Calculated properties

With scalar-relativistic LDA, we obtain for a free pair of neutral barium and bismuth atoms (lowest-energy electronic solution found, vs. two non-interacting atoms) (remark: not checked against measurements; lacks spin-orbit coupling, which matters here) a V(r = 1.2 Å) of 175.9 eV, a V(r = 1.3 Å) of 121.2 eV, a V(r = 1.4 Å) of 84.44 eV, a V(r = 1.5 Å) of 59.04 eV, a V(r = 1.6 Å) of 41.05 eV and a V(r = 1.8 Å) of 19.29 eV.
With ωB97X-D3(BJ), we obtain for an intermediate species in the vapor-phase ligand exchange of MoO2I2 with AlH3 producing MoH(O)2I and AlH2I (in the singlet state, with the new bonds and those yet to be cleaved) a ΔS with respect to the free reactants at 298 K and 1 bar of -143.2 J/(mol K), a d(Mo–Al) of the additional bond between the reactants of 3.15 Å, a Mo-Al Mayer bond order (extra bond between the reactants) of 0.22 and a net Hirshfeld charge on the first reactant moiety of 0.04 e.
With rev-vdW-DF2, we obtain for (CH3)3SiCl adsorbed on the clean TiN(100) surface (molecular adsorbate, areal density 0.86 nm⁻²) (remark: the same calculation in r2SCAN+rVV10 missed its lab check; at best metastable, as a reacted form is lower in r2SCAN+rVV10) a binding energy to the surface (negative if bound) of -0.58 eV.
Calculations on Mg_i in β-silicon nitride (atoms exchanged with reservoirs of the pure elements) with r²SCAN with HSE06 band edges (remark: a lower state may be missing; not checked against measurements) yield a defect formation energy E^f for a mid-gap Fermi level of 2.10 eV and a most stable charge state with the Fermi level at midgap of 2 e.